Simulation summary

bare Ru(0001), reaction HfCl4 → HfCl3* + Cl* at a full inhibitor layer of ethanol (bound by EtOH → C2H5O* + ½ H2; 5.7 per nm²), 1.57 nm² cell by optB88-vdW//r2SCAN+rVV10 (remark: not checked against measurements; the inhibitors move aside, over an unknown barrier) → reaction energy to the adsorbed products, relative to the separated reactants -1.98 eV